Computed values

We ran rev-vdW-DF2 on a self-adatom on Rh(111) precovered with 7.9 O atoms nm⁻² (surface cell area 1.01 nm²) (remark: the layer rearranges into a higher form than its reference, and a lower one may exist; the search may have missed a lower arrangement of the layer) and found that its shortest adsorbate-surface Rh-Rh bond length is 2.41 angstrom.